Simulation summary

Crystal	Symmetry	Case	Method	Remark	Net magnetic moment [μB/atom]	observed
Ta₅VPd₂	P4̄m2	-	DFT-r2SCAN	-	0.10	-
LaGdTa₂O₈	P1̄	SL with (m, n) = (2, 2)	DFT-HSE06	-	0.58	-
NpGa₂	P6/mmm	-	HSE12s	-	1.49	-
SnMoO₄	I4₁md	-	WC	-	0.32	-
MoFe3Co	Cm	-	DFT-r2SCAN	doubtful	1.79	-
LaMn₂	Fd3̄m	-	SOGGA	not the ground state	1.33	-
GdInO₃	P3m1	SL with (m, n) = (1, 1)	PBEsol+SOC	-	1.39	-
NaCuMnTeSe	P3m1	SL with (m, n) = (1, 1)	DFT-PBEsol	-	0.99	-
Mn₂CoRhZn₄	P4/mmm	SL with (m, n) = (2, 2)	AM05	-	1.03	-
Ru₂Co₂Cu₂AlGa	P4mm	SL with (m, n) = (1, 1)	DFT-r2SCAN	-	0.55	-
Ir₂Co₂SiGe	P4mm	SL with (m, n) = (1, 1)	DFT-PBEsol	-	0.26	-
CoAgCu₄	Amm2	SL with (m, n) = (1, 1)	DFT-r2SCAN	-	0.29	-
MnCoFe2Al8	P4/mmm	2 + 2 superlattice	DFT (LDA)	-	0.09	-
MnNiSi	Pnma	-	DFT-PBEsol	-	0.90	saturation moment per atom = 0.773 μB (300 K, at 20 kOe)
CuNi	P6̄m2	SL with (m, n) = (3, 3)	vdW-DF	-	0.25	-
Co₄Ni₄N	Pmm2	SL with (m, n) = (2, 2)	DFT-HSE06	-	1.13	-